- TbBe₃P₃ in R3̄, No. 148: DFT-r2SCAN ΔE(VB1–VB2) 0.00 eV
- MgHgTe₂ in R3m, No. 160: r²SCAN+rVV10 ΔE(VB1–VB2) 0.00 eV
- K₃TaTeSe₃ in R3m, No. 160: r²SCAN+rVV10 ΔE(VB1–VB2) 0.00 eV
- C8H14INO2Si in P21: r²SCAN+rVV10 ΔE(VB1–VB2) 0.00 eV
- Cs₂RbInCl₄ in P2/m, No. 10: r²SCAN+rVV10 ΔE(VB1–VB2) 1.63 eV
- C₂₆H₃₉Cl₂N₂O₄Sc in C2, No. 5: r²SCAN+rVV10 ΔE(VB1–VB2) 0.18 eV
- K₃CaCd₂F₉ in P3̄m1, No. 164: DFT-r2SCAN ΔE(VB1–VB2) 0.00 eV
- Nb₂Ir₂InBi in I4̄2d, No. 122: DFT-r2SCAN ΔE(VB1–VB2) 0.00 eV
- Ca₃Th₂HfP₆ in C2/m, No. 12: DFT-r2SCAN ΔE(VB1–VB2) 0.00 eV
- C₁₃H₁₁N₃O₃S in C2, No. 5: r²SCAN+rVV10 ΔE(VB1–VB2) 0.02 eV
- Rb₃NaCu₂P₂ in Pm, No. 6: r²SCAN+rVV10 ΔE(VB1–VB2) 0.13 eV
- RaHfTeO₆ in P3̄1c, No. 163: DFT-r2SCAN ΔE(VB1–VB2) 0.14 eV
- BaPrAgSe₂S in Cmcm, No. 63: r²SCAN+rVV10 ΔE(VB1–VB2) 0.00 eV
- K₂AgClF₆ in P1̄, No. 2: DFT-r2SCAN ΔE(VB1–VB2) 0.06 eV
- SrPbSn2Br8 in P2/m: r²SCAN+rVV10 ΔE(VB1–VB2) 0.30 eV
- KNaCuP in P2₁/m, No. 11: DFT-r2SCAN ΔE(VB1–VB2) 0.00 eV
- Cs₂ZnS₂ in Ibam, No. 72: r²SCAN+rVV10 ΔE(VB1–VB2) 0.01 eV
- BaSrCaSeO₆ in F4̄3m, No. 216: DFT-r2SCAN ΔE(VB1–VB2) 0.00 eV
- NaCuThTe₃ in Cmcm, No. 63: r²SCAN+rVV10 ΔE(VB1–VB2) 0.00 eV
- RbNa₂LiF₄ in Cmcm, No. 63: DFT-r2SCAN ΔE(VB1–VB2) 0.00 eV
- ScZrTaO₆ in P4₂nm, No. 102: DFT-r2SCAN ΔE(VB1–VB2) 0.25 eV
- In₃GaP₄ in P4̄3m, No. 215: DFT-r2SCAN ΔE(VB1–VB2) 0.00 eV
- In2GaF5 in I4mm: r²SCAN+rVV10 ΔE(VB1–VB2) 0.58 eV
- FrRb₂Au₃P₂ in R3̄m, No. 166: r²SCAN+rVV10 ΔE(VB1–VB2) 0.24 eV
- K2SbCl5 in P21/c: r²SCAN+rVV10 ΔE(VB1–VB2) 0.00 eV
- RbBaPaSe4 in I4mm: r²SCAN+rVV10 ΔE(VB1–VB2) 0.36 eV
- Cu2ZrTeSeS in C2/m: DFT-r2SCAN ΔE(VB1–VB2) 0.47 eV
- C13H12BF2N3 in P-1: r²SCAN+rVV10 ΔE(VB1–VB2) 0.03 eV
- CsCaInBr₆ in P312, No. 149: r²SCAN+rVV10 ΔE(VB1–VB2) 0.00 eV
- monoclinic dilithium carbonate: DFT-r2SCAN ΔE(VB1–VB2) 0.04 eV
- BaCaB₂O₅ in P2₁/c, No. 14: DFT-r2SCAN ΔE(VB1–VB2) 0.00 eV
- Na₄Au₂AsP in Amm2, No. 38: DFT-r2SCAN ΔE(VB1–VB2) 0.05 eV